Calculated properties

Crystal	Space group	Functional	HSE06 volume deformation potential of the minimum direct band gap [eV]
RbNaS	P4/nmm	HSE06 under pressure (with r²SCAN+rVV10's cells and pressures)	-4.56
CsYMgTe3	Cmcm, #63	HSE06 under pressure (with r²SCAN+rVV10's cells and pressures)	1.44
Ca2NCl	R-3m	HSE06 under pressure (with r²SCAN's cells and pressures)	2.04
CsLaCdTe3	Cmcm	HSE06 under pressure (with r²SCAN+rVV10's cells and pressures)	0.42
Ba2ScGaTe5	Cmc21	HSE06 under pressure (with r²SCAN+rVV10's cells and pressures)	1.88
Cs4CaCdSe4	I-4, #82	HSE06 under pressure (with r²SCAN+rVV10's cells and pressures)	-3.90
Cs5S2Cl	P21/c	HSE06 under pressure (with r²SCAN+rVV10's cells and pressures)	-2.28
calcium nitride bromide	R-3m, #166	HSE06 under pressure (with r²SCAN's cells and pressures)	1.66
Cs2InAlF6	Fm-3m, #225	HSE06 under pressure (with r²SCAN's cells and pressures)	1.64
Cs34Sr7S24	P1, #1	HSE06 under pressure (with r²SCAN's cells and pressures)	-1.98
Ba4PI4F	I222, #23	HSE06 under pressure (with r²SCAN+rVV10's cells and pressures)	3.79
Ba4SbI5	Immm, #71	HSE06 under pressure (with r²SCAN+rVV10's cells and pressures)	1.90
Cs2PtI6	Fm-3m	HSE06 under pressure (with r²SCAN+rVV10's cells and pressures)	2.93
Rb6SnI10	P-31c	HSE06 under pressure (with r²SCAN+rVV10's cells and pressures)	2.21
KHgF3	R3c, #161	HSE06 under pressure (with r²SCAN's cells and pressures)	-1.32